First-principles data

An inhibitor layer of butyl(dimethylamino)dimethylsilane (bound by SiMe2(nBu)(NMe2) + H* → SiC6H15* + C2H7N) on a-Al₂O₃ with a surface OH coverage of 7.2 per nm² (1.11 nm² periodic slab model) was studied in rev-vdW-DF2//r2SCAN+rVV10 (remark: r2SCAN+rVV10 missed its lab check on layers' densities and losses; one patch of a glass that a learned potential made; the slab has a lower form), where its saturation uptake per unit area, until sites run out or further molecules gain over 0.5 eV less than the first equals 2.7 molecules per nm².

Within r2SCAN+rVV10, the 180° (100) domain wall of tetragonal PbTi₀.₅₈₃Zr₀.₄₁₇O₃ (a random 180-site arrangement, no configurational averaging) is found to have an avg. Pb bond length, mid-domain of 2.722 Å, an avg. Ti bond length, mid-domain of 1.966 Å, an avg. Zr bond length, mid-domain of 2.102 Å, an average bond length of Pb at the domain wall of 2.811 Å, an average bond length of Ti at the domain wall of 1.992 Å and an average bond length of Zr at the domain wall of 2.103 Å.

SiI₃OH on (110)-oriented tetragonal MoSi₂ with a mixed Mo/Si terminating layer was studied in detailed balance with unit sticking on rev-vdW-DF2 (remark: this method missed its lab check on binding energies), where its log₁₀ of the desorption rate coefficient in s⁻¹ at 200 °C equals -13.4, its log₁₀ of the desorption rate coefficient in s⁻¹ at 300 °C equals -8.0 and its log₁₀ of the desorption rate coefficient in s⁻¹ at 400 °C equals -4.2.

the gas-phase reaction W(NtBu)2Me2 → W(NtBu)2Me + Me was studied in a collision-limit estimate on ωB97M-V//PBE0-D3(BJ) (remark: not checked against measurements), where its upper bound on log10(k∞/s⁻¹) at 200 °C equals -17.5, its upper bound on log10(k∞/s⁻¹) at 300 °C equals -11.2 and its upper bound on log10(k∞/s⁻¹) at 400 °C equals -6.8.

Within HSE, Sb on Hf's site in HfSiO4 (I41/amd) (in its lowest form at each charge) (remark: not checked against measurements) is found to have a change in defect formation energy at -1.5% volumetric strain under hydrostatic deformation, charge state -1, Fermi level at the VBM of 247 meV, a change in defect formation energy at +1.5% volumetric strain under hydrostatic deformation, charge state -1, Fermi level at the VBM of -246 meV, a strain-induced shift in formation energy under -2% in-plane biaxial strain on (001), q = -1, E_F = E_VBM of 444 meV, a strain-induced shift in formation energy under +2% in-plane biaxial strain on (001), q = -1, E_F = E_VBM of -421 meV, a formation energy change ΔE_form at the VBM for defect charge -1 (uniaxial stress ∥ [100], -1% strain) of 102 meV and a formation energy change ΔE_form at the VBM for defect charge -1 (uniaxial stress ∥ [100], +1% strain) of -103 meV.

the gas-phase dissociative ionization e⁻ + Si(NMe2)3(OEt) → Si(NMe2)3⁺ + OEt + 2 e⁻ was studied in B2GP-PLYP-D3(BJ)//ωB97X-D3(BJ) (remark: not checked against measurements; a structure keeps a stray imaginary mode), where its thermochemical reaction threshold ΔE(0 K) equals 9.98 eV.

Within r²SCAN, O trapped at a vacancy of Ni in cubic Ni₃Si (Pm-3m, No. 221) (O coordinated by 1 Si and 2 Ni) is found to have a shortest O-Si interatomic distance of 1.68 Å, a shortest O-Ni interatomic distance of 1.93 Å and a distance from O to the nearest ideal Ni lattice site (vacant) of 1.06 Å.

Within r2SCAN+rVV10//rev-vdW-DF2, the fragmentation of the adsorbed Ru(TMM)(CO)₂ complex into surface-bound Ru(CO)₂ and TMM species on the ruthenium (0001) surface (tmm: trimethylenemethane) (remark: this method puts whole depositions too far uphill) is found to have a Δ_rE for separately adsorbed species of -0.56 eV.

Within CCSD(T)//ωB97X-D3(BJ), the gas-phase dissociative ionization e⁻ + HNCO → CO + NH⁺ + 2 e⁻ (parent molecule: isocyanic acid) (remark: a ground state's spin is unsure; spin-contaminated) is found to have a thermochemical reaction threshold ΔE(0 K) of 17.11 eV.

A surface Si atom (bonded to 3 Si, and to C of the adsorbate; 1.9 Å below the adsorbate-free surface's top heavy atom) beside reacted AlMe2Cl (split into CH3AlCl2 (with Cl from the slab, with no bond to the surface) and CH3 (on Si)) on Cl/Si(100)-(2×1) (1 ML, one Cl per dimer atom) (0.85 nm⁻² coverage) was studied in PBEsol ΔSCF on r2SCAN+rVV10 geometries (remark: its lab check passed, but had no case like this; other products may be lower), where its Si 2p3/2 core-electron binding energy (CEBE) from the adsorbate-free substrate's vacuum level on a scale anchored to one measured line equals 105.19 eV and its XPS chemical shift of Si 2p3/2 from the substrate component equals 0.18 eV.

rocksalt-structured GaN with substitutional Sc at a cation fraction of 50% (no applied stress, one SQS realization with cell contents Ga₂₄Sc₂₄N₄₈) was studied in r²SCAN (remark: the same calculation in r2SCAN+rVV10 missed its lab check), where its relative energy (wurtzite phase = 0) equals 152.3 meV per formula unit.

the gas-phase formation of IrH(acac)I(CO)₂ from Ir(acac)(CO)₂ and HI via oxidative addition (acac: acetylacetonate) was studied in transition-state theory with Eckart tunneling on ωB97M-V//ωB97X-D3(BJ) (remark: this method missed its lab check on rates; may be far slower at low pressure), where its base-10 logarithm of the high-pressure-limit probability of reaction per collision at 100 °C equals -8.5, its base-10 logarithm of the high-pressure-limit probability of reaction per collision at 200 °C equals -7.6, its base-10 logarithm of the high-pressure-limit probability of reaction per collision at 300 °C equals -7.0 and its base-10 logarithm of the high-pressure-limit probability of reaction per collision at 400 °C equals -6.6.

Within r²SCAN, the point defect Cr_Al in wurtzite AlN (P6₃mc, No. 186) (most favourable atomic arrangement for each defect charge) (remark: not checked against measurements) is found to have a transition level ε(0/1+) measured from the VBM of 2.24 eV, a pressure coefficient of the energy separation from the VBM up to the (+1/0) level of 11 meV/GPa and a ∂(E_CBM − ε(+1/0))/∂P of 31 meV/GPa.

Within scalar-relativistic CCSD(T), an isolated V⁰–Os⁰ atom pair (lowest electronic state found, head-on collision, vs. center-of-mass energy) (remark: not checked against measurements; lacks spin-orbit coupling, which matters here) is found to have a distance of closest approach r_0 at E = 1 eV of 1.538 Å, a distance of closest approach r_0 at E = 3 eV of 1.492 Å, a distance of closest approach r_0 at E = 10 eV of 1.390 Å, a distance of closest approach r_0 at E = 30 eV of 1.246 Å and a distance of closest approach r_0 at E = 100 eV of 1.042 Å.

Within r2SCAN+rVV10, a surface Ga atom (bonded to 4 O, and to N of the adsorbate; 1.8 Å below the adsorbate-free surface's top heavy atom) beside intact adsorbed Ti(NMe2)4 on bare a-InGaZnO₄ (0.86 nm⁻² coverage) (remark: one small patch, and a learned potential made the glass; at best metastable, as a reacted form is lower) is found to have a distance from Ga to its nearest bonded O neighbour of 1.86 Å, a Ga-O bond length (max) of 2.09 Å and a r(Ga_surf–N_ads) of 1.97 Å.

The point defect Ru_Li in ferroelectric LiTaO₃ was studied in r2SCAN with HSE06 band edges (remark: a further charge may be stable; the carriers may be the host's own; a charge may not be stable), where its maximum stable charge state equals 5 e.